Computed values

formula  system  theory  remark  bond length averaged over the stretching bonds [Å]
a-SiO₂ surface at a coverage of 4.1 OH/nm²  band of the Si-O stretch of OH bonded to Si (mixed with the motion of the slab's own bonds; bend of OH bonded to Si; 6 modes per cell) at the reacting site before the step O-H* + O-MoCl4* → (O)2MoCl3* + HCl (earlier: MoCl5 binds at O-H and loses Cl as HCl), 1.5 nm² cell  rev-vdW-DF2  one small patch, and a learned potential made the glass  1.629